DFT results

Q: What does band alignment in G0W0 (on r²SCAN's bands) give for the (110) surface of CaC2 (I4/mmm)?
A: The quasiparticle ionisation energy (IE) from G_0W_0 is 6.41 eV and the G0W0 electron affinity is 2.88 eV.